Simulation summary

wolframite-type GaTaO4 [P2/c] by DFT (PBEsol) → Debye temperature from elastic constants 499.7 K
MgAuO2 [Cmmm] by r2SCAN meta-GGA → Debye temperature from elastic constants 379.2 K
SrLa2SnO6 [P21/c] by DFT (PBEsol) → Debye temperature from elastic constants 361.8 K
sodium lithium manganese iodide NaLiMnI₄ [I4̄] by DFT (PBEsol) → Debye temperature from elastic constants 70.50 K
BeCd3TeSe3 [R3m] by HSE06 hybrid DFT → Debye temperature from elastic constants 218.2 K
zirconium molybdenum vanadium silicide Zr₃MoV₂Si₃ [Amm2] by PET-OMat-S (machine-learned potential) → Debye temperature from elastic constants 469.8 K
Li4BaAs2 [R-3m] by DFT (PBEsol) → Debye temperature from elastic constants 342.3 K
Nb-Mo-Pt compound NbMo₂Pt [Ama2] by DFT (PBEsol) → Debye temperature from elastic constants 369.2 K